Simulation summary

indium gallium zinc oxide (R3m), vanadium-for-In substitution, ordered approximant, net defect charge +2 e, 1×10²⁶ defects/m³, e-ph scattering omitted | PBEsol (partly with r2SCAN force constants) + T-matrix and Boltzmann transport (remark: the same calculation in r2SCAN missed its lab check on dopants that give free carriers; the defect's scattering is probably a little low; the change in the bonds probably reaches beyond the atoms calculated; the real, disordered material conducts heat much less well) | κ_L ∥ c at 300 K: 13.3 W/m-K
the reaction Ru(dmbd)* → Ru(CH3C(CH)C(CH2)CH3)* + H* on Al/Ru-terminated RuAl(110), dmbd: 2,3-dimethylbutadiene | harmonic transition-state theory on optB88-vdW//rev-vdW-DF2 (remark: the same calculation in rev-vdW-DF2 missed its lab check on barriers; the barrier may be too low, as DFT didn't follow the whole path) | decadic logarithm of the forward rate coefficient in s⁻¹ at 200 °C: 5.0 | decadic logarithm of the forward rate coefficient in s⁻¹ at 300 °C: 6.3 | decadic logarithm of the forward rate coefficient in s⁻¹ at 400 °C: 7.3 | log₁₀(k_−1/s⁻¹), reverse step, per site with θ = 1 for each reacting adsorbate, T = 300 °C: 6.3
carbon at an interstitial site near the interface of nitrided SiO2 with the polar basal faces of 4H-SiC, 0.6 Å into the amorphous SiO2 from interface 2, the C face, (000-1), of 4H-SiC against nitrided SiO2, bonded to 1 N + 1 O + 1 Si at charge +2, bonded to 1 N + 1 O + 2 Si at charge -2 | HSE06 (remark: one site in one model; a metastable level; its depth differs with its charge; this method missed its lab check) | position of the +2/+1 charge transition level relative to the valence-band maximum of 4H-SiC: 0.26 eV | depth of the +2/+1 charge transition level below the conduction band edge of 4H-SiC: 2.88 eV | (+2/+1) charge transition level above the a-SiO2 VBM: 2.53 eV | trap level (+2/+1) below E_C of a-SiO2: 4.94 eV
Ru(0001), with a full layer of H in fcc hollows, N atom (in C8H22N2Si; bonded to 2 H, C and Si) of reacted SiH2(NHtBu)2 (turned into C8H23N2Si (with H from the slab, on Ru)), coverage 0.63 per nm² | r2SCAN ΔSCF on r2SCAN+rVV10 geometries (remark: its lab check passed, but had no case like this; other products may be lower) | BE(N 1s) relative to the Fermi edge with single-line experimental calibration: 400.88 eV
amorphous indium gallium oxide with an atomic In:Ga ratio of 1:2, O atom (bonded to 1 In and 3 Ga; 3.90 Å from the defect) at interstitial H (charge -1; as a hydroxyl; nearest metals Ga at 2.4 Å, Ga at 2.6 Å, In at 2.6 Å, Ga at 2.7 Å and In at 3.0 Å) | HSE06 on r2SCAN geometries (remark: such values missed their lab check; a learned potential made the glass; metals trap two of the electrons, and in HSE06 such forms are almost never as stable as charge +1) | C_Q(¹⁷O): 2.62 MHz
chlorine-covered α-cristobalite SiO2(101) at 4.9 Cl atoms/nm², etch step (*O)3SiCl + HCl(g) → (*O)2SiCl2 + *OH (HCl breaking the Si-O back bond), cell area 1.63 nm² | HSE06-D3(BJ)//r2SCAN+rVV10 | computed band gap of the thin slab before the reaction step, including surface states: 7.76 eV | E_HOMO (slab, before reaction, vs. vacuum): -9.27 eV | lowest unoccupied level of the slab relative to the vacuum level before reaction: -1.51 eV | computed transition-state bandgap of the thin slab with surface states: 6.40 eV | computed HOMO–LUMO gap of the thin slab with the reaction products adsorbed, including surface states: 7.39 eV
CH2-bridged OSG (SiCOH) with CH2 at 25% of the bridging sites (modeled as Si32C16O48H32), reaction Si-O + H2S → Si-SH + H-O of one molecule with one Si-O bond, at a typical Si–O–Si linkage of 136°, breaking bond 1.62 Å, target Si bonded to 4 O, leaving O to 2 Si | r2SCAN+rVV10 (remark: the glass is a bond-switching model; leaves out any barrier to the bond's final parting) | computed zone-centre energy gap of the cell at the reaction's saddle point: 4.26 eV
a single Zr adatom on Hf(0001) | RPBE (remark: the same calculation in r2SCAN+rVV10 missed its lab check on metal adatoms; the slab's magnetism may be an artefact) | energy change on adsorbing an isolated atom on the surface (negative if bound): -4.541 eV